First-principles data

crystal  symmetry  case  method  remark  result
the gas-phase dissociative electron attachment e⁻ + Sb(NH2) → Sb + NH2⁻  -  -  PBE0-D3(BJ)//ωB97X-D3(BJ)  not checked against measurements; a ground state's spin is unsure  thermodynamic energy threshold E_thr at 0 K 1.81 eV
originally bare (0001) face of alpha-Al2O3 after uptake of 7.3 HCl molecules per square nanometer  -  reaction HCl(g) → HCl(surface, split or whole), surface unit cell of 1.37 nm²  r2SCAN+rVV10  not checked against measurements; a rebuilt layer, which a real surface needn't reach  average reaction energy from zero to this coverage -1.58 eV; interval-averaged reaction energy (coverage from 5.1/nm² to the current coverage) -0.39 eV
C  Fd-3m  Se on C's site, charge +2  r²SCAN  -  isotropic on-site force constant of Se 53.0 eV/Å²
amorphous phase of In-Ga-Zn-O with 1:3:6 cation stoichiometry  -  O atom (bonded to 1 In and 3 Zn at 1.97 to 2.10 Å), defect-free quenched configuration #1  r²SCAN  such values missed their lab check; a learned potential made the glass; the sign means little, as η is near 1  nuclear quadrupole coupling constant C_Q of ¹⁷O -2.29 MHz; asymmetry parameter of the nuclear quadrupole interaction 0.94
diamond cubic Si  Fd-3m, no. 227  scandium interstitial, charge +2, spin 1/2, about C3v symmetry, nucleus: Si with 4 Si at 2.33 to 2.35 Å, 4.82 Å from the atom with the most spin  PBEsol on HSE06 geometries  the isotropic part lacks core polarization  ²⁹Si a_iso -15.3 MHz; ²⁹Si dipolar hyperfine coupling T (A∥ = a_iso + 2T) -0.21 MHz
YCo2Si2  I4/mmm  (001) top surface, current in that plane and perpendicular to [100], single crystal with fully diffuse surfaces  r2SCAN + a Boltzmann size-effect model  not checked against measurements; its bulk resistivity comes from a calculation that missed its lab check  resistivity at 295 K for a film thickness of 5 nm 33.8 μΩ cm; resistivity at 295 K for a film thickness of 10 nm 26.1 μΩ cm; resistivity at 295 K for a film thickness of 20 nm 21.4 μΩ cm
clean Ru(0001)  -  reaction C5H9O2* → C4H9* + CO2 at a full inhibitor layer of pivalic acid (bound by tBuCOOH → C5H9O2* + ½ H2; 3.8 per nm²), 1.57 nm² surface unit cell  transition-state theory on r2SCAN+rVV10  this method missed its lab check on layers' densities and losses; a higher saddle may lie on the way; other bonds change too; with estimated vibrations  Arrhenius activation energy for the forward reaction (250 °C) 1.44 eV; log10 A_fwd (pre-exponential in s⁻¹, T = 250 °C) 13.2; log10 of the forward rate coefficient in s⁻¹ at 250 °C -0.6; log10 of the back-reaction rate constant in s⁻¹ at 250 °C 8.6
Si44N62H26 supercell representing amorphous SiN:H with 20 at% H  -  reaction Si-H + H2O → Si-OH + H2 of one molecule with one Si-H bond, for one reaction site picked to give a low-energy product, where H bonded to 1 Si is displaced from Si bonded to 1 H and 3 N, breaking a 1.48 Å bond  transition-state theory on r2SCAN+rVV10  not checked against measurements; the glass is a bond-switching model; no tunnelling or back reaction  lg A at 900 °C (prefactor A in s⁻¹, incl. ZPVE contribution) 12.0
reaction (Cp)* → cyclo[CCHCHCHCH]* + H* on Si-terminated CoSi2(111) precovered with 16.1 Si per nm²  -  1.12 nm² surface supercell  r2SCAN+rVV10//rev-vdW-DF2  not checked against measurements  ΔE of reaction with adsorbates at infinite separation 0.37 eV
N_O defect in amorphous InGaZnO4 with a low mass density of 5.53 g cm⁻³  -  -  r²SCAN  a learned potential made the glass; not checked against measurements, and a related check on crystals missed; the sites that gave a value needn't be typical  intersite standard deviation of the energy change on filling the oxygen vacancy (per ½N2 consumed, vacant site charge 0, filled site charge -1, εF at the CBM) 0.57 eV; intersite standard deviation of the energy change on filling the oxygen vacancy (per ½N2 consumed, vacant site charge +2, filled site charge -1, εF at the CBM) 0.80 eV
α-cristobalite SiO2(101) slab with 4.9 single Si–OH groups per square nanometer of surface  -  reaction O-H* + NbF5 → O-NbF4* + HF (first ligand exchange), 1.63 nm² surface cell  RPBE//r2SCAN+rVV10  not checked against measurements  E_ads before reaction (negative = bound) -0.39 eV; overall reaction energy ΔE (isolated reactants → isolated products) 0.28 eV; energy of the separated products relative to the separated reactants for the best site identified 0.09 eV; net energy change for adsorption plus surface reaction, starting from separated reactants and excluding product desorption -0.18 eV; desorption energy E_des of the gaseous product 0.46 eV
O atom elimination from SiH3O upon gas-phase electron capture to leave the SiH3⁻ anion  -  parent molecule: siloxy radical  ωB97M-V//ωB97X-D3(BJ)  not checked against measurements  thermodynamic energy threshold E_thr at 0 K 3.21 eV
hydroxyl-covered monoclinic HfO2(-111) with OH densities of 2.3 nm⁻² (terminal) and 2.3 nm⁻² (bridging)  -  N atom (bonded to N and C; accepting an H bond from O) of intact adsorbed benzotriazole, 0.76 nm⁻² coverage  r2SCAN+rVV10  -  length of the N–N bond 1.30 Å; bond distance R(N–C) 1.36 Å; d(H···A) of the H-bond accepted from O 1.88 Å; height above the topmost non-hydrogen atom of the adsorbate-free surface 1.4 Å
amorphous phase of In-Ga-Zn-O with 1:3:2 cation stoichiometry  -  Ga atom (neighbours O at 1.88, 1.92, 1.93 and 1.96 Å; nearest metal Ga at 2.87 Å; 1.7 Å from the defect) at an O vacancy (charge +1; the missing O was bonded to 2 Ga and 1 Zn; nearest metals Ga at 1.7 Å, Ga at 1.7 Å, Zn at 2.6 Å, Ga at 3.3 Å and Zn at 3.5 Å)  HSE06 on r2SCAN geometries  a learned potential made the glass; this form is never the stable one in HSE06  spin-up minus spin-down s-electron count in the atomic PAW sphere 0.017 electrons; spin-up minus spin-down p occupancy of the atom's PAW sphere 0.022 electrons; d component of the site-projected spin magnetisation (PAW sphere) 0.012 electrons
wurtzite-type GaN with magnesium substituted on 8.33% and hafnium on 8.33% of the cation sites  -  film orientation (0001), +2% biaxial strain, Ga40Mg4Hf4N48 simulation cell, one quasi-random structure  r²SCAN  not checked against measurements  static relative permittivity εr normal to c at constant strain 10.56; static dielectric tensor component ε33 at fixed strain 12.59
atomic carbon adsorbed as a layer on Al/Rh-terminated RhAl(110)  -  1.01 nm² surface supercell  rev-vdW-DF2  the surface itself rearranges; may be far too high, as forms that rebuild the surface were set aside  work function at a coverage of 9.9 per nm² 4.56 eV; Δq_Bader per adsorbate (mean, negative for electron gain) at 9.9 nm⁻² -1.47 e